Task: estimate the r2SCAN+rVV10 result for SbTeSe (C2/m).
Answer: bulk modulus 26 GPa

Task: estimate the r2SCAN result for BaIn4Se7 (Pmn21).
Answer: electronic permittivity by r2SCAN 5.95

Task: estimate the r2SCAN result for MnCo5Ga4 (P4/mmm).
Answer: volume 12 Å³/atom

Q: What does r2SCAN give for the (110) surface of Ba2Ru2O7 (Fd-3m)?
A: The surface energy is 0.5 J/m2.

Q: What does r2SCAN give for Rh4InAs3 (Pm)?
A: The shear modulus is 65 GPa and the Young's modulus is 172 GPa.

Q: What does r2SCAN give for a (001)-oriented surface of W2Al (P4_2/mnm)?
A: The surface energy is 2.6 J/m2.

Q: What does HSE06 give for GaPSe2S2 (P21/c)?
A: The net magnetic moment is 0.0 μB/atom.

Q: What does HSE06 with spin-orbit coupling give for Ga8BiSb7 (F-43m)?
A: The theoretical band gap is 0.2 eV.

Q: What does HSE06, without spin-orbit coupling give for NdMgAsO (P4/nmm) (remark: 4f levels left out)?
A: The theoretical band gap in the cell is 1.86 eV.

Q: What does PBEsol give for a (211)-oriented surface of Y12Ni6Pb (Im-3) (no spin)?
A: The work function is 3.1 eV.

Q: What does r2SCAN give for a (061)-oriented surface of Hf2Ni3Al5 (Cmc2_1) (no spin)?
A: The surface energy is 2.1 J/m2.

Q: What does r2SCAN+U give for manganese(III) fluoride (MnF3) (C2/c)?
A: The largest atomic moment is 3.31 μB, the magnetisation is 0.92 T and the lead of parallel spins over the best other order is 8 meV per magnetic atom.
Experiment gives it an ordered moment of 4 μB (monoclinic, for Mn, neutron diffraction).

Task: estimate the r2SCAN result for a (10-16)-oriented surface of Sc4SbS3 (P6_3/mmc).
Answer: work function 3.6 eV

Task: estimate the r2SCAN result for calcium chloride (CaCl2) (Pbcn).
Answer: density 2.21 g/cm³, energy above competing phases -253 meV/atom and cohesive energy 4.30 eV/atom
Experimentally, CaCl2 (Pnnm) has a density of 2.16 g/cm³ (298 K) and a cohesive energy of 290 kcal/mol (total bonding energy per mole of formula units).

Q: What does r2SCAN give for Ca2NdNbO6 (Pc) (remark: 4f levels left out)?
A: The theoretical band gap is 4.2 eV.

Task: estimate the spin-polarised G0W0 from HSE06 (with PBEsol+U's spin-orbit coupling added) result for Fe3O4 (Cmcm).
Answer: splitting of the conduction edge between the spins by G0W0 from HSE06 with spin-orbit coupling 0.00 eV, band gap by G0W0 from HSE06 with spin-orbit coupling 1.33 eV and margin from the conduction edge up to the lowest empty d level by G0W0 from HSE06 with spin-orbit coupling 0.00 eV